Simulation summary

When zinc silicon nitride (P3m1, No. 156) is calculated with PBEsol, the ΔE_f is -0.61 eV atom⁻¹.
When LaZr3N4 (Cmmm, No. 65) is calculated with MACE-MPA-0 (machine-learned potential), the ΔE_f is -1.60 eV atom⁻¹.
When CsNbI6 (R-3m, No. 166) is calculated with r2SCAN, the ΔE_f is -1.00 eV atom⁻¹.
When Y2RuNiZn (Imm2, No. 44) is calculated with mBEEF (remark: doubtful: it includes the strain energy of another functional's geometry), the ΔE_f is -0.45 eV atom⁻¹.
We ran PET-OMat-S (machine-learned potential) on LaWN2 (P4/mmm, No. 123) and found that its ΔE_f is -1.09 eV atom⁻¹.
When Cu6Zn2N (P4/mmm, No. 123) is calculated with vdW-DF (remark: doubtful: it includes the strain energy of another functional's geometry), the ΔE_f is 0.13 eV atom⁻¹.
When Ba2Cu2SSe2 (C2/m, No. 12) is calculated with r2SCAN, the ΔE_f is -1.41 eV atom⁻¹.
We ran PBEsol on Zr3Nb3Ir2 (Pmm2) and found that its ΔE_f is -0.43 eV atom⁻¹.
We ran AM05 on ScHfAg4 (P4/mmm, No. 123) and found that its ΔE_f is -0.19 eV atom⁻¹.
When ordered MgSiP0.5Sb1.5 (C2, No. 5) is calculated with OFR2, the ΔE_f is -0.14 eV atom⁻¹.
We ran r2SCAN on K2Tl3InI6 (C2) and found that its ΔE_f is -1.15 eV atom⁻¹.
We ran SevenNet-0 (machine-learned potential) on scandium monoselenide (P6_3mc, No. 186) (remark: doubtful: it relaxed to a cell whose proportions differ from the given one's by over 8%) and found that its ΔE_f is -1.24 eV atom⁻¹.